{"compound": "UNiSn5", "space_group": "P4/mmm", "method": "DFT-LDA", "magnetic moment [μB/atom]": 0.3}